At the HSE06 level, Na<sub>2</sub>ReI<sub>6</sub> in P-31m, #162 (remark: not the ground state) shows a magnetization M of 0.33 μB/atom.
At the r²SCAN+D3(BJ) level, the InGa<sub>2</sub>BAs<sub>4</sub>(11-20) surface in R3m, #160 (3.9-Å-thick slab) shows an E<sub>vac</sub> − E<sub>CBM</sub> of 3.65 eV.
At the PBEsol level, a (10-10)-oriented film of YbZnPb (thickness of about 8 Å, with substitution of the outermost Zn by Cd) shows a mean nearest-neighbour distance of 2.976 angstrom, a thickness d from the bottommost to the topmost atom of 7.403 angstrom and a nearest-neighbour distance from a substitution site to the rest of the slab of 3.068 angstrom.
According to r²SCAN, Sc<sub>Ti</sub> in Zr<sub>2</sub>TiGa<sub>2</sub> in C2/m, #12 (site fraction 1/7) has a lattice parameter along the a axis of 6.995 angstrom, a unit-cell parameter b of 8.383 angstrom, a cell parameter along the c axis of 3.962 angstrom, an average bond length at the dopant site (4 nearest neighbors) of 2.622 angstrom and a lattice volume change on a per-atom basis of 0.960 %.
According to HSE06, Al<sub>Ni</sub> in ZrNi<sub>2</sub>Si<sub>2</sub> in I4/mmm, #139 (site fraction 1/10) (remark: doubtful: it includes the strain energy of another functional's geometry) has a ΔE<sub>sub</sub> of 0.69 eV.
At the rVV10 level, neutral Va<sub>S</sub> (site 2 of 3) in Hf<sub>2</sub>Zr<sub>2</sub>S<sub>3</sub>Se<sub>5</sub> in P1, #1 (48-atom simulation cell, with respect to the elemental phases) shows a defect formation enthalpy ΔH<sub>f</sub> of 3.56 eV.
At the r²SCAN level, neutral Y<sub>Ta</sub> in Y<sub>2</sub>Ta<sub>2</sub>C<sub>3</sub> in P-1, #2 (35-atom supercell) shows a density of states within about 0.4 eV of the Fermi energy of 0.378 states/eV per atom.
According to HSE06, neutral Va<sub>Si</sub> (site 1 of 2) in BaSrMg<sub>2</sub>Si<sub>2</sub> in P4mm, #99 (24-atom supercell) has a density of states within about 0.4 eV of the Fermi energy of 0.251 states/eV per atom.
According to BEEF-vdW, Bi substituting for Si in Zn2SiO4-V in Imma (1 in 4) has a computed widest DOS gap near the Fermi level E<sub>F</sub> of 1.903 eV and a computed highest occupied to lowest unoccupied eigenvalue gap of 0.000 eV. When undoped Zn2SiO4 (willemite, R-3) is measured, the band gap is 5.4 eV.
At the HSE06 level, Zr<sub>Hf</sub> (site 1 of 2) in Sr<sub>3</sub>CaHf<sub>4</sub>O<sub>12</sub> in Pm, #6 (site fraction 1/8) shows a computed widest DOS gap near the Fermi level E<sub>F</sub> of 5.836 eV and a computed highest occupied to lowest unoccupied eigenvalue gap of 5.836 eV.
According to MACE-MPA-0 (machine-learned potential), Nb2O5 in C2/m has a bulk modulus of 66 GPa.
According to PBEsol, YHOSe in P2<sub>1</sub>/m, #11 has an elastic Debye temperature θ<sub>D</sub> of 314.7 K.
At the LDA level, the Pb<sub>5</sub>SSe<sub>4</sub>(1 1 0) surface in I4/m, #87 (13.6-Å-thick slab) shows an E<sub>vac</sub> − E<sub>CBM</sub> of 4.07 eV.
At the r²SCAN level, the Ca<sub>5</sub>AuZn<sub>4</sub>(1 1 0) surface in P4/mmm, #123 (5.1-Å-thick slab) shows a density of states within about 0.2 eV of the Fermi energy of 0.588 states/eV per atom.
At the optB88-vdW level, I<sub>S</sub> in 2H-niobium disulphide in P6<sub>3</sub>/mmc, #194 (site fraction 1/16) (remark: doubtful: the cells may differ in a second way, such as a distortion that only some of them made, so their differences needn't come from the stated change) shows a density of states within about 0.4 eV of the Fermi energy of 0.582 states/eV per atom.
At the SevenNet-0 (machine-learned potential) level, TaRuCoGa in F-43m, #216 shows a lowest Γ-point phonon frequency excluding acoustic modes (imaginary reported as negative) of 75.67 cm⁻¹.
At the HSE06 level, RaSr<sub>2</sub>S<sub>3</sub> in P-3m1, #164 shows a computed direct band gap of 3.612 eV.
According to r²SCAN, CsRbMgCrH<sub>6</sub> in P3m1, #156 has a bulk modulus of 20 GPa.
According to PBEsol, neutral Va<sub>Se</sub> (site 1 of 2) in Ag<sub>2</sub>Ga<sub>2</sub>Se<sub>3</sub>Po in C2, #5 (32-atom simulation cell, with respect to the elemental phases) has a defect formation enthalpy ΔH<sub>f</sub> of 1.56 eV.
According to WC, S<sub>As</sub> (site 3 of 4) in Al<sub>4</sub>As<sub>3</sub>Sb in Cm, #8 (site fraction 1/12) (remark: doubtful: it includes the strain energy of another functional's geometry) has a ΔE<sub>sub</sub> of 0.12 eV.
According to PBEsol, a neutral Zr-on-Pt antisite in Zr6PtPd in Pm-3 (32-atom cell) has a density of states within about 0.4 eV of the Fermi energy of 1.168 states/eV per atom.
According to optB86b-vdW, hexagonal Laves phase YbOs<sub>2</sub> has a density of states within about 0.4 eV of the Fermi energy of 0.982 states/eV per atom.
At the r²SCAN level, a neutral Ni-on-Cu antisite in Co4NiCu3 in R-3m (32-atom cell, from the pure elements) shows a defect formation enthalpy ΔH<sub>f</sub> of -0.23 eV.
At the LDA level, a neutral I interstitial in CaTlTeI in R3m (28-atom cell) shows a computed widest DOS gap near the Fermi level E<sub>F</sub> of 1.790 eV and a computed highest occupied to lowest unoccupied eigenvalue gap of 0.000 eV.